Computed values

crystal	symmetry	system	method	remark	result
amorphous In-Ga-Zn oxide (In:Ga:Zn = 1:4:1)	-	O atom (bonded to 3 Ga; 3.91 Å from the defect) at interstitial H (charge +1; as a hydroxyl; nearest metals Ga at 2.4 Å, Ga at 2.4 Å, Zn at 2.4 Å, Ga at 2.8 Å and Zn at 3.1 Å)	LAK on r2SCAN geometries	such values missed their lab check; a learned potential made the glass	C_Q (e²qQ/h) of ¹⁷O 4.21 MHz
bare TiN(100)	-	C atom (bonded to 3 H and N; one of 8 alike) of intact adsorbed Sn(NMe2)4, coverage 0.86 per nm²	r2SCAN ΔSCF on r2SCAN+rVV10 geometries	not checked against measurements; at best metastable, as a reacted form is lower; the hole is probably overscreened in this small cell	C 1s BE shift vs. C bonded to 3 H and N in Sn(NMe2)4(g) (WF of adsorbate-free surface added) -1.52 eV; final-state (screening) part of the C 1s shift (relative to C bonded to 3 H and N in gaseous Sn(NMe2)4, after adding the adsorbate-free surface's work function) -2.18 eV
adsorbed Ga monomer on Ru(0001) with a complete H adlayer occupying the threefold fcc sites	-	-	r2SCAN+rVV10	-	adatom–H bond length (shortest) at the most stable site 2.16 angstrom; adatom height at the lowest-energy site, relative to the outermost atom of the clean surface 1.43 angstrom; q_Bader at the most stable adsorption site 0.46 e; magnitude of the adatom's Hirshfeld magnetic moment (spin only) at the lowest-energy site 0.00 μ_B
rhombohedral lanthanum aluminate	R-3c, rhombohedral	O vacancy defect (Vac_O), spin magnetic moments of 0 and 1 μB in charge states +2 and +1, respectively	r2SCAN + one-dimensional multiphonon theory with HSE06 coupling	from an extrapolated curve; other routes probably dominate; such values missed their lab check badly, and real capture can be far faster	direct nonradiative multiphonon electron capture cross section at room temperature, initial charge state +2 2.2e-14 cm²
argutite (germanium dioxide)	-	Ni substitutional on Ge (Ni_Ge), charge -2, spin 1, about D2h symmetry, nucleus: O with 2 Ge at 1.81 Å and 1 Ni at 1.99 Å, 1.99 Å from the atom with the most spin, mean of 4 alike	HSE06	-	smallest-magnitude principal value of the ¹⁷O hyperfine tensor -22.5 MHz; intermediate-magnitude principal value of the ¹⁷O hyperfine tensor -22.7 MHz; largest-magnitude principal value of the ¹⁷O hyperfine tensor -36.0 MHz; core-polarisation term of the isotropic ¹⁷O HFCC 2.49 MHz
4H-SiC	P63mc	B on Si's site next to vanadium (V, which isn't a vacancy) on Si's site, in its lowest form at each charge	DD-r2SCAN	not checked against measurements	lowest principal value of the elastic dipole tensor for q = -1, E_F = E_VBM (positive = expansive) -5.0 eV; intermediate principal value of the elastic dipole tensor (positive = expansive) for charge state -1, Fermi level at the VBM -3.9 eV; elastic dipole tensor, max. principal value (q = -1, E_F at VBM, > 0 for expansion) -1.8 eV
aluminum antimonide (AlSb)	F-43m, cubic	Al PKA, E_PKA = 24.8 eV, single run, coordination 4 Sb, 144-atom box, 0 K, recoil angle ≈3° to [-1-1-1] and 68° to a PKA-to-neighbor bond vector, impact parameter b = 2.3 Å for Sb 4.6 Å ahead	r2SCAN molecular dynamics	-	potential energy relative to the perfect crystal at 3.39 fs 0.54 eV; potential energy relative to the perfect crystal at 5.1 fs 0.98 eV; potential energy relative to the perfect crystal at 7.7 fs 1.58 eV; potential energy relative to the perfect crystal at 11.21 fs 2.18 eV; potential energy relative to the perfect crystal at 16.56 fs 3.05 eV; potential energy relative to the perfect crystal at 23.91 fs 4.79 eV
reaction Hf(CH3)(NH3)Cp2* → Hf(NH3)Cp2* + CH3* on Hf/N-terminated HfN(100)	-	-	RPBE//rev-vdW-DF2	only an estimate, as no saddle converged	activation energy from the adsorbed reactant 0.33 eV